Calculated properties

When the reaction NbI5* → NbI4* + I* on Si-terminated NbSi2(10-12) precovered with 5.2 I per nm² (surface cell area 1.53 nm²) is calculated with RPBE//rev-vdW-DF2 (remark: only an estimate, as no saddle converged; it binds differently on the clean surface; the top lies below the separated reactants or products), the E_TS(covered) − E_TS(clean), both relative to the gas phase is 1.14 eV.
We ran ωB97M-V/C-PCM//B3LYP-D4 on the oxidation of the Zn–S bond in the ZnS cluster model Zn(OH)(H2O)2-SH by H2O2 in aqueous solution (microsolvated by 3 additional H2O, c(etchant) = 1 mol/L, oxidation in multiple steps) (remark: this method missed its lab check; probably too high, as this functional overestimates saddles with a long O-O bond; the metal has fewer neighbors than in many solids, so may react far more easily than its film; the metal may hold too few waters; ωB97M-V's barriers on metals are below measured ones) and found that its Δ‡G at 25 °C (greatest increase from the reactants or any preceding local minimum) is 133.1 kJ/mol and its log10 of the Eyring rate constant per bond (s⁻¹) at 25 °C and 1 M etchant is -10.5.
We ran r2SCAN meta-GGA on an O vacancy with added Cl near the interface of monoclinic HfO2(001) on amorphous SiO2 (d = 0.2 Å from interface 1 into m-HfO2) (remark: one site in one model; the defect moves or rebonds away from this site; includes a wider rearrangement of the stack; its depth differs with its charge; not checked against measurements) and found that its passivation reaction energy (negative if exothermic) exchanging atoms with Cl2 molecules (Fermi level at mid-gap of monoclinic HfO2) is -1.06 eV and its passivation reaction energy (negative if exothermic) from HCl, releasing 1/2 H2 (Fermi level at mid-gap of monoclinic HfO2) is -0.09 eV.
When perovskite SrTiO3 with 2 Sr replaced by Na and 2 Ti by Nb in a supercell of 8 formula units (one special quasirandom structure, stress-free) is calculated with DFT (PBEsol) (remark: not checked against measurements), the total energy minus the combined energy of 0.75 SrTiO3 and 0.25 NaNbO3, each in the perovskite structure is 38.2 meV per formula unit.